ordered InP0.6As0.4 (space group R3m, no. 160)
functional: PET-OMat-S (machine-learned potential)
remark: without LO-TO splitting
highest Γ-point phonon frequency: 308 cm^-1

RuCoAl2 (space group P4/mmm, no. 123)
functional: MACE-MPA-0 (machine-learned potential)
remark: without LO-TO splitting
highest Γ-point phonon frequency: 356 cm^-1

FePd (space group P63/mmc)
functional: MEAM (force field)
remark: without LO-TO splitting
highest Γ-point phonon frequency: 285 cm^-1

Al2NP (space group P3m1)
functional: PET-OMat-S (machine-learned potential)
remark: without LO-TO splitting
highest Γ-point phonon frequency: 626 cm^-1